Simulation summary

## Ir-Cu-Al compound Ir2CuAl4 [R-3m, #166], neutral copper vacancy (V_Cu), 49-atom simulation cell
r2SCAN results
D(E) averaged from about 0.4 eV below to about 0.4 eV above E_F: 0.265 states/eV per atom